DFT results

crystal	space group	case	functional	remark	result
Al4AsPSb2	Pm	-	GGA-PBE	-	electron effective mass 0.33 m_0
NaTl-type LiZn	Fd-3m	(111) surface, 7.1 Å film	PBE+D3(BJ)	doubtful: the k-mesh, or the interpolation on it, may be too coarse	density of states N(E) averaged over approximately E$_{F}$ ± 0.2 eV 0.328 states/eV per atom
ordered ZrGe$_{0.5}$Si$_{0.5}$O$_{4}$	I$\bar{4}$, No. 82	neutral Si self-interstitial (Si$_\text{i}$), 24-atom simulation cell, with respect to the elemental phases	GGA-PBEsol	doubtful: it includes the strain energy of another functional's geometry	defect formation enthalpy ΔH$_{f}$ 3.9 eV
FeCoSeTe	Pmm2	sheet, 1 layer	rev-vdW-DF2	doubtful	work function 4.0 eV
SnWTe4	P-6m2	-	LDA+SOC	-	density of states N(E) averaged over approximately E$_{F}$ ± 0.4 eV 0.421 states/eV per atom
(11$\bar{2}$0)-oriented SnMgSTe surface	R3m, No. 160	thickness t = 18.3 Å	r²SCAN	doubtful: it includes the strain energy of another functional's geometry	surface energy 0.3 J/m2
Sn3TeSSe4	-	2D slab	GGA-PBE	-	E$_{mix}$ (reference: Sn$_{3}$S$_{2}$Se$_{4}$ and Sn$_{3}$Te$_{2}$Se$_{4}$ sheets of the same type) 12.46 meV atom⁻¹
(010)-oriented ordered Ga$_{0.25}$Al$_{0.75}$P$_{0.25}$As$_{0.75}$ surface	Cm, No. 8	thickness t = 8.0 Å	WC	-	surface energy 0.8 J/m2
SnTa$_{2}$Se$_{6}$	C2/m, No. 12	two-dimensional crystal, 1L nanosheet	PBE+D3(BJ)	-	calculated band gap E$_{g}$ 0.0 eV
(010)-oriented NiPdFe surface	Imm2, No. 44	thickness t = 5.3 Å	GGA-PBEsol	-	net spin moment 1.4 μB/atom
(010)-oriented ordered Ga$_{0.25}$Al$_{0.75}$As$_{0.75}$Sb$_{0.25}$ surface	Cm, No. 8	thickness t = 6.1 Å	PET-OMAD-S (machine-learned potential)	-	surface energy 0.7 J/m2
ordered In$_{0.5}$Ga$_{0.5}$AlO$_{3}$	Cm, No. 8	neutral Al vacancy (VAl) (6-fold site), 30-atom simulation cell, with respect to the elemental phases	MACE-MPA-0 (machine-learned potential)	-	defect formation enthalpy ΔH$_{f}$ 11.9 eV
thortveitite-type In2Ge2O7	C2/m	-	GGA-PBEsol	-	E$_{form}$ -1.7 eV atom⁻¹
CuPt-ordered Ga2AsSb	R3m	Si substituting for As, 1 in 7	GGA-PBEsol	-	density of states N(E) averaged over approximately E$_{F}$ ± 0.4 eV 0.127 states/eV per atom
(010)-oriented ordered W$_{0.5}$Mo$_{0.5}$ surface	Cmmm, No. 65	thickness t = 9.0 Å	optB88-vdW	-	calculated band gap E$_{g}$ 0.0 eV
(010)-oriented ordered CuGa$_{0.5}$Al$_{0.5}$O$_{2}$ surface	C2/m, No. 12	thickness t = 5.9 Å	GGA-PBE	-	average nearest-neighbor distance 1.851 angstrom; film thickness (nucleus to nucleus) 4.608 angstrom; minimum interatomic distance 1.779 angstrom
(11$\bar{2}$0)-oriented ordered Mg$_{0.5}$Zn$_{0.5}$S$_{0.5}$Se$_{0.5}$ surface	P3m1, No. 156	thickness t = 6.0 Å	PET-MAD-S 1.6 (machine-learned potential)	-	surface energy 0.5 J/m2
Se	P3$_{1}$21, No. 152	neutral Li at an interstitial site (Li$_\text{i}$), 27-atom simulation cell, with respect to the elemental phases	SevenNet-l3i5 (machine-learned potential)	doubtful: it includes the strain energy of another functional's geometry	defect formation enthalpy ΔH$_{f}$ -0.9 eV
Pb6S5Se	P2/m	neutral Se-on-S antisite (site 3 of 3), 24-atom cell, from the pure elements	rSCAN	doubtful: it includes the strain energy of another functional's geometry	defect formation enthalpy ΔH$_{f}$ 0.0 eV
(10$\bar{1}$0)-oriented 2H-AlP surface	-	thickness t = 6.7 Å	GGA-PBE	-	ionization potential 5.8 eV
(100)-oriented MgSiO$_{3}$ surface	C2/m, No. 12	thickness t = 15.6 Å	GGA-PBE	-	surface energy 0.9 J/m2
MnP$_{2}$GeSe$_{6}$	C2, No. 5	two-dimensional crystal, 1L nanosheet	DFT-LDA	-	electron affinity χ 4.5 eV
W$_{3}$Nb$_{5}$C$_{8}$	I4/mmm, No. 139	-	LAK	doubtful: it includes the strain energy of another functional's geometry	mixing energy relative to NbC and WC in the Fm$\bar{3}$m structure -5.633 meV atom⁻¹
(110)-oriented NbTiSi$_{4}$ surface	F222, No. 22	thickness t = 6.2 Å	r²SCAN	-	density of states N(E) averaged over approximately E$_{F}$ ± 0.2 eV 0.547 states/eV per atom
MoTiSi	Ima2, No. 46	-	GGA-PBE	-	density of states N(E) averaged over approximately E$_{F}$ ± 0.4 eV 0.777 states/eV per atom
(100)-oriented PdRb$_{2}$Te$_{2}$ surface	Immm, No. 71	thickness t = 6.0 Å	optB88-vdW	doubtful: it includes the strain energy of another functional's geometry	surface energy 0.6 J/m2
1T-RhTe2	P-3m1	P substituting for Te, 1 in 18	DFT-LDA	doubtful: it includes the strain energy of another functional's geometry	substitutional energy 0.5 eV
MgAg2La	Fm-3m	(110) surface, 5.0 Å film	r2SCAN+D4	-	work function 2.7 eV
NiTi$_{3}$Si$_{4}$	Pm, No. 6	Ge substitutional on Si (GeSi) (10-fold site), Ge doping level: 6.25%	GGA-PBEsol	-	density of states N(E) averaged over approximately E$_{F}$ ± 0.4 eV 0.515 states/eV per atom
ordered Sc$_{0.5}$In$_{0.5}$N	P2/m, No. 10	neutral Sc-on-In antisite defect (ScIn) (site 2 of 2), 24-atom supercell	HSE03	-	calculated maximum gap around the Fermi energy 2.204 eV; calculated ε(lowest unoccupied) − ε(highest occupied) 2.204 eV
ordered Hg$_{0.2}$Zn$_{0.8}$Se$_{0.1}$S$_{0.5}$Te$_{0.4}$	R3m, No. 160	-	Stillinger-Weber (force field)	-	bulk modulus B 90 GPa
(001)-oriented B20 RuGe surface	-	thickness t = 7.2 Å	SevenNet-0 (machine-learned potential)	-	surface energy 1.2 J/m2